[r2SCAN+D4] CdF2·2H2O [#20]: volume per atom = 9.1 A^3/atom
[DFT-HSE06] Ag2MgGeSe4 [#111]: computed band gap Eg = 0.83 eV
[DFT-r2SCAN] LiAg2GaAl2O6 [#166]: net spin moment = 0.00 μB/atom
[DFT-HSE06] Lu2CrO6 [#15]: computed band gap Eg = 2.97 eV